DFT results

PBEsol predicts that the band of the umbrella of SiH3 bonded to Si (mixed with the umbrella of SiH3 bonded to Ge; one mode per cell) at the reacting site after the step Si2H6(g) → SiH3* + SiH3* (at two bonded surface atoms (bare Si and bare Ge)) on Si(110) surface with all other sites capped by H (1.3 nm² cell) (remark: not checked against measurements; the product may have lower forms; rough, from few k-points) has an infrared intensity per cell, sum of the two in-plane polarizations of 3.8 km/mol.
rev-vdW-DF2 predicts that the band of the C-H stretch of CH3 bonded to two Si (the 3rd highest in wavenumber of 3 such; one mode per cell) at the reacting site after the step SiMe3(NMe2) → SiMe3* + NMe2* on adsorbate-free β-Si3N4(0001) surface (1.5 nm² cell) (remark: not checked against measurements; the product may have lower forms) has an IR intensity per cell with the field normal to the surface of 26 km/mol.
r2SCAN+rVV10 predicts that the band of the symmetric N-C stretch of CH3 bonded to N (one mode per cell) at the reacting site after the step SiMe3* → SiMe2* + Me* (earlier: SiMe3(NMe2) dissociates at its bond to NMe2) on bare Ir(111) (1.0 nm² cell) (remark: not checked against measurements; the product may have lower forms) has an IR intensity per cell with the field normal to the surface of 4.0 km/mol.
PBEsol gives the band of the Mo-O stretch of O bonded to Mo (one mode per cell) at the reacting site after the step O-H* + MoOCl4 → O-MoOCl3* + HCl on (101) surface of α-cristobalite SiO2 with 4.9 Q³ silanols/nm² (1.6 nm² cell) (remark: not checked against measurements; the product may have lower forms) an IR intensity per cell with the field normal to the surface of 10 km/mol.
rev-vdW-DF2 predicts that the band of the antisymmetric Hf-O stretch of OH bonded to two Hf (mixed with the Hf-O stretch of O bonded to two Hf; the lower in wavenumber of 2 such; 2 modes per cell) at the reacting site after the step O-HfCl3* + H2O → O-HfCl2(OH)* + HCl (earlier: HfCl4 binds at O-H and loses Cl as HCl) on amorphous HfO2 with 6.7 OH per nm² (1.2 nm² cell) (remark: not checked against measurements; one small patch, and a learned potential made the glass; the product may have lower forms; less sure, as it couples to atoms that were held) has an IR intensity per cell with the field normal to the surface of 3.7 km/mol.
PBEsol gives the band of the O-H stretch of hydrogen-bonded OH bonded to Ga and In (one mode per cell) at the reacting site after the step O-ZrCl3* + H2O → O-ZrCl2(OH)* + HCl (earlier: ZrCl4 binds at O-H and loses Cl as HCl) on amorphous InGaZnO4 slab bearing 6.9 OH per square nanometer of surface (1.2 nm² cell) (remark: not checked against measurements; one small patch, and a learned potential made the glass; other bonds also changed, which the equation doesn't show; the product may have lower forms) an IR intensity per cell with the field normal to the surface of 18 km/mol.
PBEsol gives the band of the twist of CH2 bonded to two Mo and O (one mode per cell) at the reacting site after the step OMe* → H2C=O* + H* (earlier: OMe is adsorbed alone) on bare Mo(110) surface (1.1 nm² cell) (remark: not checked against measurements; the product may have lower forms) an IR intensity per cell with the field normal to the surface of 0.1 km/mol.
PBEsol gives the band of the umbrella of CH3 bonded to Si (3 modes per cell) at the reacting site before the step O-SiMe3* + AlMe3 → O-AlMe2* + SiMe4 (earlier: SiMe3(NMe2) binds at O-H and loses NMe2 as HNMe2) on hydroxylated alpha-Al2O3 (0001) carrying 15.3 × 10¹⁴ bridging OH/cm² (1.4 nm² cell) (remark: not checked against measurements; rough, from few k-points) an infrared intensity per cell, sum of the two in-plane polarizations of 100 km/mol.